compound & system & functional & remark & result \\
\hline
clean (110) facet of W & reaction WF6 → WF5* + F* at a full inhibitor layer of bis(dimethylamino)dimethylsilane (bound by SiMe2(NMe2)2 → SiC4H12N* + C2H6N*; 1.3 per nm²), 1.48 nm² cell, gas at 10 Pa & transition-state theory on optB88-vdW//r2SCAN+rVV10 & not checked against measurements; from a constrained structure, not a true saddle; the inhibitors move aside, over an unknown barrier; the top may be a constrained point on the way into the layer; with estimated vibrations & base-10 logarithm of the unimolecular rate constant from the adsorbed state in s⁻¹ at 400 °C 7.3 \\
clean TiN(100) & reaction MoO2(acac)2 → C10H13MoO6* + H* (by C-H scission, on the surface's metal atoms; MoO2(acac)2 = bis(acetylacetonato)dioxomolybdenum) at a full inhibitor layer of aniline (bound by aniline → C6H6N* + ½ H2; 4.5 per nm²), 1.78 nm² cell, gas at 10 Pa & transition-state theory on optB88-vdW//r2SCAN+rVV10 & not checked against measurements; from a constrained structure, not a true saddle; its electronic state is in doubt; with estimated vibrations & Arrhenius activation energy of the reaction from the adsorbed state at 250 °C 3.31 eV; base-10 logarithm of the unimolecular rate constant from the adsorbed state in s⁻¹ at 250 °C -22.8; log10 of the reaction probability at 250 °C -34.2 \\
amorphous Si3N4 with 4.3 NH2 and 4.3 NH per nm² & reaction CCTBA → Co2(CO)5(C6H10)* + CO (CCTBA = dicobalt hexacarbonyl tert-butylacetylene), 1.16 nm² cell & r2SCAN+rVV10 & its edge-sharing tetrahedra may be unusually reactive; one patch of a glass that a learned potential made; the reference surface relaxed to a lower form; the slab has a lower form & r(Co–N) for the bond formed, product structure 2.17 angstrom \\
a-HfO$_2$ with a surface OH coverage of 6.7 per nm² & reaction O-H* + GaMe3 → O-GaMe2* + CH4 (GaMe3 = trimethylgallium) at a full inhibitor layer of aniline (bound by aniline + OH* → C6H6N* + H2O; 4.2 per nm²), 1.19 nm² cell, gas at 10 Pa & transition-state theory on rev-vdW-DF2//r2SCAN+rVV10 & not checked against measurements; one patch of a glass that a learned potential made; with estimated vibrations & base-10 logarithm of the per-site net rate in s⁻¹ at 150 °C, assuming no competing reactions -16.3; base-10 logarithm of the per-site net rate in s⁻¹ at 250 °C, assuming no competing reactions -14.0; base-10 logarithm of the per-site net rate in s⁻¹ at 350 °C, assuming no competing reactions -12.3 \\
clean (10$\bar{1}$0) facet of Ru & reaction [C6H5N]H* + MoO2Cl2 → [C6H5N]MoOCl2(OH)* at a full inhibitor layer of aniline (bound by aniline → C6H6N* + ½ H2; 3.3 per nm²), 0.92 nm² cell & rev-vdW-DF2//r2SCAN+rVV10 & not checked against measurements; its electronic state is in doubt; r2SCAN+rVV10's magnetism here may be an artefact & energy change of reaction from isolated reactants to adsorbed products -0.76 eV \\
a-Al$_2$O$_3$ with a surface OH coverage of 7.2 per nm² & reaction O-[C6H12BO2]* + MoO2Cl2 → O-MoO2Cl* + [C6H12BO2]Cl at a full inhibitor layer of pinacolborane (bound by HBpin + H* → BC6H12O2* + H2; 2.7 per nm²), 1.11 nm² cell & r2SCAN+rVV10 & not checked against measurements; one patch of a glass that a learned potential made; the slab has a lower form & energy change of reaction from isolated reactants to adsorbed products 0.00 eV; overall energy change of reaction from isolated reactants to isolated products 0.56 eV \\
Ge(100)-(2×1), with one H on each dimer atom & reaction Ge-H* + MoCl5 → Ge-MoCl4* + HCl, 1.28 nm² cell & optB88-vdW//r2SCAN+rVV10 & r2SCAN+rVV10 missed its lab check on barriers & saddle-point energy relative to the isolated reactants -0.50 eV \\
(110)-oriented Mo with a (2×1) superstructure of O in threefold hollows (one O per two surface Mo atoms) & reaction [C6H6N]* + HfCl4 → Cl* + [C6H6N]HfCl3* at a full inhibitor layer of aniline (bound by aniline → C6H6N* + ½ H2; 3.9 per nm²), less one molecule per cell,, 1.82 nm² cell, gas at 10 Pa & transition-state theory on rev-vdW-DF2//r2SCAN+rVV10 & not checked against measurements; from a constrained structure, not a true saddle; the product can fall back, so it assumes a further step that takes 1 s; the top may be a constrained point on the way into the layer; with estimated vibrations & base-10 logarithm of the per-site net rate in s⁻¹ at 150 °C, assuming no competing reactions -11.2; base-10 logarithm of the per-site net rate in s⁻¹ at 250 °C, assuming no competing reactions -11.6; base-10 logarithm of the per-site net rate in s⁻¹ at 350 °C, assuming no competing reactions -11.9 \\
α-cristobalite SiO2(101) with 4.9 NH2 per nm² & bis(cyclopentadienyl)ruthenium adsorbed, 1.63 nm² cell & transition-state theory on ωB97M-V//r2SCAN+rVV10 & not checked against measurements; the slab has a lower form; the surface is metastable, as it has a lower form & Arrhenius activation energy of molecular desorption at 250 °C 0.74 eV; log10 of the rate constant for non-dissociative desorption in s⁻¹ at 150 °C 7.5; log10 of the rate constant for non-dissociative desorption in s⁻¹ at 250 °C 9.3; log10 of the rate constant for non-dissociative desorption in s⁻¹ at 350 °C 10.4; log10 of the rate constant for non-dissociative desorption in s⁻¹ at 450 °C 11.2 \\
bare Co(0001) & reaction Ru(tmm)(CO)3 → C7H5O3Ru* + H* (by C-H scission; Ru(tmm)(CO)3 = tricarbonyl(trimethylenemethane)ruthenium) at a full inhibitor layer of butylphosphonic acid (bound by BuPO3H2 → PC4H10O3* + ½ H2; 5.4 per nm²), 1.47 nm² cell & rev-vdW-DF2//r2SCAN+rVV10 & not checked against measurements; from a constrained structure, not a true saddle; the inhibitors move aside, over an unknown barrier & saddle-point energy relative to the isolated reactants 7.88 eV; activation barrier relative to the adsorbed state 8.17 eV; E$_{TS}$(inhibited) − E$_{TS}$(uninhibited), each at its best site 10.07 eV \\
bare cubic-phase TaN(100) with a distortion & (benzene)(1,3-cyclohexadiene)ruthenium adsorbed, 1.54 nm² cell & optB88-vdW//r2SCAN+rVV10 & not checked against measurements; a structure isn't fully relaxed; crowded by its periodic images; its electronic state is in doubt; the adsorbed molecule has a nearly broken bond; the ideal slab's distortion is peculiar to this cell & ΔE$_{ads}$ for the molecularly adsorbed state (negative = stable) -2.93 eV \\
Si(100)-(2×1), with one H on each dimer atom, carrying the product of Si-H* + Ru(cymene)(chd) → Si-Ru(cymene)(chd·H)* & H2 adsorbed, 1.18 nm² cell & r2SCAN+rVV10 & the precursor's own reaction is doubtful & change in surface dipole moment per simulation cell upon adsorption (positive when its positive end faces outward) -0.01 e Å; ZPVE contribution to the adsorption energy 0.03 eV; ΔS$_{ads}$^harm at 250 °C, 1 bar -56 J/(mol K) \\
Cu2O(100) with 5.6 bridging OH per nm² (a model of copper's native oxide), carrying the product of O-H* + Ru(dmpd)2 → O-Ru(dmpd)* + Hdmpd & reaction Ru(dmpd)* + H2 → RuH* + Hdmpd, 1.43 nm² cell & rev-vdW-DF2//r2SCAN+rVV10 & not checked against measurements; a bond of the adsorbed molecule is much longer than in the gas; a spin crossing wasn't calculated; the precursor's own reaction is doubtful; the reference surface relaxed to a lower form & activation barrier relative to the adsorbed state 0.15 eV \\
disordered RuO2 layer on Ru(0001), with 3.8 OH per nm² (a model of ruthenium's native oxide) & reaction Ru(EtCp)2 → C14H17Ru* + H* (by C-H scission, on the surface's metal atoms; Ru(EtCp)2 = bis(ethylcyclopentadienyl)ruthenium) at a full inhibitor layer of (dimethylamino)trimethylsilane (bound by SiMe3(NMe2) + H* → SiC3H9* + C2H7N; 2.5 per nm²), less one molecule per cell,, 1.57 nm² cell & rev-vdW-DF2//r2SCAN+rVV10 & not checked against measurements; from a constrained structure, not a true saddle; its electronic state is in doubt; one patch of a glass that a learned potential made & E$_{TS}$(inhibited) − E$_{TS}$(uninhibited), each at its best site 0.37 eV \\
OH-terminated a-MoO$_3$ (4.1 OH/nm²) as a model for molybdenum native oxide & reaction O-H* + Hf(NMe2)4 → O-Hf(NMe2)3* + HNMe2 (Hf(NMe2)4 = tetrakis(dimethylamido)hafnium) at a full inhibitor layer of pyridine (bound by pyridine → C5H4N* + H*; 2.0 per nm²), 1.46 nm² cell & optB88-vdW//r2SCAN+rVV10 & not checked against measurements; its electronic state is in doubt; one patch of a glass that a learned potential made & overall energy change of reaction from isolated reactants to isolated products -1.76 eV \\
H-terminated Si$_{0.5}$Ge$_{0.5}$(100)-(2×1) (one H per dimer atom) & reaction Ge-H* + B2H6 → Ge-B2H5* + H2, 1.22 nm² cell, gas at 10 Pa & transition-state theory on rev-vdW-DF2//r2SCAN+rVV10 & not checked against measurements; one random arrangement of the alloy; other bonds change too & log10 of the desorption rate constant of the gaseous product in s⁻¹ at 250 °C 12.1 \\
4H-SiC(0001) with each outermost Si atom capped by a single OH & reaction Mo(PhEt)2 → Mo(PhEt)* + PhEt (Mo(PhEt)2 = bis(ethylbenzene)molybdenum), 0.98 nm² cell, gas at 10 Pa & transition-state theory on r2SCAN+rVV10 & this method missed its lab check on sticking probabilities; a lower path may exist; crowded by its periodic images; on the hexagonally stacked one of this polytype's two terraces; the path was followed in a higher electronic state; the saddle covers only part of the step; the saddle may be that of another motion & log10(k_−1/s⁻¹) for the reverse step at 250 °C 2.6; log10 of the reaction probability at 250 °C -19.6 \\
clean (111) facet of Cu & tricarbonyl(trimethylenemethane)ruthenium adsorbed on a full inhibitor layer of p-toluidine (bound by toluidine → C7H8N* + ½ H2; 4.0 per nm²), less one molecule per cell,, 1.48 nm² cell & r2SCAN+rVV10 & not checked against measurements & ΔE$_{ads}$ for the molecularly adsorbed state (negative = stable) -0.63 eV \\
clean (111) facet of Rh & reaction MoO2Cl2 → MoOCl2* + O*, 0.99 nm² cell, gas at 10 Pa & transition-state theory on optB88-vdW//r2SCAN+rVV10 & r2SCAN+rVV10 missed its lab check on sticking probabilities; its electronic state is in doubt; r2SCAN+rVV10's magnetism here may be an artefact; the product can fall back, so it assumes a further step that takes 1 s; with estimated vibrations & base-10 logarithm of the per-site net rate in s⁻¹ at 150 °C, assuming no competing reactions -4.3; base-10 logarithm of the per-site net rate in s⁻¹ at 250 °C, assuming no competing reactions -3.5; base-10 logarithm of the per-site net rate in s⁻¹ at 350 °C, assuming no competing reactions -3.0; base-10 logarithm of the per-site net rate in s⁻¹ at 450 °C, assuming no competing reactions -3.8 \\
clean (110) facet of Ta & reaction Hf(NMe2)4 → HfC6H18N3* + C2H5N* + H* (in which further bonds part too; Hf(NMe2)4 = tetrakis(dimethylamido)hafnium), 1.23 nm² cell, gas at 10 Pa & transition-state theory on optB88-vdW//r2SCAN+rVV10 & r2SCAN+rVV10 missed its lab check on sticking probabilities; with estimated vibrations & base-10 logarithm of the unimolecular rate constant from the adsorbed state in s⁻¹ at 250 °C 7.3 \\
wz-CoO(0001) with 5.7 bridging OH nm⁻², as a model of the native oxide on cobalt & reaction MoCl5 → MoCl4* + Cl* at a full inhibitor layer of 3-hexyne (bound by hexyne + H* → C6H11*; 2.8 per nm²), 1.40 nm² cell, gas at 10 Pa & transition-state theory on HSE06-D3(BJ)//r2SCAN+rVV10 & not checked against measurements; from a constrained structure, not a true saddle; its electronic state is in doubt; the adsorbed precursor is ionized, so this holds only at about one per cell; with estimated vibrations & Arrhenius activation energy of the reaction from the adsorbed state at 400 °C 1.29 eV; base-10 logarithm of the unimolecular rate constant from the adsorbed state in s⁻¹ at 400 °C 2.4; log10(r$_{fwd}$ / s⁻¹) per site at 400 °C, reverse reaction neglected -6.6 \\